Calculated properties

Calculations on PbMg3V16O36 [I4, no. 79] with r²SCAN+U yield a formation energy of -2.46 eV per atom.
Calculations on PtTl3 [P6322, no. 182] with r²SCAN yield a bulk modulus of 45 GPa.
With r²SCAN, we obtain for a (0001)-oriented TiIr3Al2 surface [P-3m1, no. 164] a work function of 4.78 eV.
With r²SCAN, we obtain for a (210)-oriented half-Heusler ZrCoBi surface (spin polarisation off) a surface energy of 1.75 J/m².